DFT results

Hf4Ti2Al3C3 (space group C2/c), neutral Al vacancy (site 2 of 2), 24-atom cell, from the pure elements / DFT-PBEsol / formation energy 2.82 eV
Nb3Au2 (space group I4/mmm) / SCAN / DOS near EF (about ±0.4 eV) 0.623 states/eV per atom